r2SCAN on HSE06 geometries predicts that an O self-interstitial (O_i) in IGZO (space group P2/m) (Ga and Zn ordered in rows, charge -1, spin 1/2, about Cs symmetry, nucleus: Zn with 5 O at 1.96 to 2.15 Å, 1.96 Å from the atom with the most spin, mean of 2 alike) (remark: this charge is never the stable one; the state is in doubt; the isotropic part lacks core polarization) has a ⁶⁷Zn isotropic hyperfine interaction A_iso of -20.3 MHz and a Zn-67 anisotropic HFCC A_dip (A∥ = A_iso + 2A_dip) of 0.66 MHz. r2SCAN on HSE06 geometries predicts that a Sb atom occupying a Zn lattice site (Sb_Zn) in zinc oxide (charge +2, spin 1/2, about C3v symmetry, nucleus: Zn with 4 O at 1.96 to 2.05 Å, 5.16 Å from the atom with the most spin) (remark: this charge is never the stable one; the isotropic part lacks core polarization) has a ⁶⁷Zn isotropic hyperfine interaction A_iso of 2.46 MHz and a Zn-67 anisotropic HFCC A_dip (A∥ = A_iso + 2A_dip) of 0.30 MHz.